Sc2Sb2Se3STe2, sheet by LDA (remark: doubtful: it includes the strain energy of another functional's geometry) -> enthalpy of mixing from the two-dimensional end members ScSbSe2Te and ScSbS2Te of the same structure type -16.18 meV per atom